Calculated properties

crystal  space group  case  theory  remark  result
Pt5Au  #123  -  DFT (PBEsol)  without LO-TO splitting  highest Γ-point phonon frequency 191 cm-1
LiScPtSi  #216  -  HSE06 hybrid DFT  -  calculated bandgap energy 1.63 eV
InSbS3  C2/m  -  DFT-LDA  -  softest optical mode frequency at q = 0 (negative if unstable) 23.10 cm-1
InAl3As3Sb  P3m1  -  DFT (PBEsol)  -  softest optical mode frequency at q = 0 (negative if unstable) 39.80 cm-1; lattice thermal conductivity (κxx + κyy + κzz)/3 at 300 K 17.90 W/(m K); κ_lat ⊥ c at 300 K 21.18 W/(m K); κph ∥ c at 300 K 11.34 W/(m K); isotopically pure lattice thermal conductivity κ_pure at 300 K, averaged over x, y and z 17.99 W/(m K)
LiSeSbS  #6  -  r2SCAN meta-GGA  doubtful: so small a gap may close between the k-points  calculated bandgap energy 0.02 eV
Ba2Rh2Si3Ge3  #5  -  BEEF-vdW  -  density of states within about 0.4 eV of the Fermi energy 0.445 states/eV per atom; mixing energy relative to BaRhGe3 and BaRhSi3 in the I4mm structure 3.967 meV/atom
BaIn2Se4  I422  -  DFT (PBEsol)  -  elastic stiffness constant C33 75.27 GPa; elastic stiffness constant C44 15.28 GPa; Γ-point frequency of the computational cell's topmost phonon branch 235.8 cm-1; Poisson's ratio νH in the Hill approximation 0.259; speed of sound (longitudinal, polycrystalline) 3.052 km s⁻¹; polycrystalline transverse sound velocity 1.741 km s⁻¹
Ba3S2Te  #164  -  r2SCAN meta-GGA  -  harmonic mean of the directional hole effective masses 0.684 m0
FeNi4  Immm  -1.5% biaxial strain in the (100) plane  PET-OMat-S (machine-learned potential)  -  average volume per atom 10.7 Å³ per atom
GaAl3As2Sb2  #156  +1.12% [0001]/[11-20] shear strain  PET-OMat-S (machine-learned potential)  -  softest optical mode frequency at q = 0 (negative if unstable) 40.93 cm-1
PdMg5  #189  -  r2SCAN meta-GGA  -  enthalpy of formation -0.23 eV per atom
HfAg2In  #225  -  r2SCAN meta-GGA  -  electronic mean free path at T = 300 K 7.551 nm